[Stillinger-Weber (force field)] orthorhombic Cd₂HgS₃ in Imm2: mean atomic volume = 24.9 Å³/atom
[DFT (PBE)] hexagonal TaVN₂ in P6̄: a-axis length = 5.085 Å, c-axis length = 5.642 Å, density ρ = 10.25 g/cm^3, nearest-neighbor distance averaged over all atoms = 2.018 Å
[DFT (PBEsol)] rhombohedral CoFe in R3̄m, -1.5% uniaxial strain parallel to [0001]: mean Fermi velocity ⟨v_F⟩ = 2.695 10⁵ m/s, maximum local spin moment = 2.380 μ_B, E(ε) − E(0) = 2.177 meV/atom, uniaxial stress (tension positive) = -4.097 GPa [expt.: unstrained Fe0.5Co0.5 (alloy): ordered moment 2.9 μB (for Fe, neutron diffraction)]
[PET-OMat-S (machine-learned potential)] rhombohedral ordered PbTe₀.₅S₀.₅ in R3̄m: mean atomic volume = 31.0 Å³/atom
[rev-vdW-DF2] monoclinic CuSb₄AlTe₈ in C2/m, +2% uniaxial strain parallel to [010]: calculated E_gap = 0.00 eV
[PET-MAD-S 1.6 (machine-learned potential)] rhombohedral ordered HgSe₀.₄Te₀.₆ in R3̄m (remark: without LO-TO splitting): maximum zone-center phonon frequency (no LO-TO splitting) = 120 1/cm
[DFT (PBE)] hexagonal VMoN₂ in P6₃/mmc, cell parameters taken from CrMoN₂: calculated E_gap = 0.00 eV
[DFT (PBEsol)] tetragonal ordered Ba₀.₅Ca₀.₅ZrO₃ in I4̄2m: mean atomic volume = 13.7 Å³/atom
[DFT (PBEsol)] WMoN2 in P63/mmc, -1.5% uniaxial strain along [0001]: a-axis length = 2.843 Å, c-axis length = 11.26 Å, density ρ = 12.97 g/cm^3, nearest-neighbor distance averaged over all atoms = 2.152 Å, shortest W nearest-neighbour distance = 2.183 Å, longest W–X distance (X = first-shell neighbor) = 2.183 Å
[DFT (PBEsol)] monoclinic Rb₄Sb₃Br₃ in Cm: density ρ = 3.947 g/cm^3, nearest-neighbor distance averaged over all atoms = 3.144 Å, a-axis length = 9.638 Å, cell parameter along the b axis = 8.661 Å, c-axis length = 10.40 Å, cell angle beta (conventional cell) = 113.5 degrees
[SevenNet-0 (machine-learned potential)] orthorhombic Re₂MoO₉ in Cmmm: Voigt–Reuss–Hill shear modulus = 97.03 GPa, Hill Young's modulus E_H = 242.9 GPa
[GW (G0W0 from PBE)] orthorhombic PbSe in Cmcm: calculated E_gap = 1.08 eV [expt.: PbSe (cubic, Fm-3m): band gap 0.27 eV (300 K)]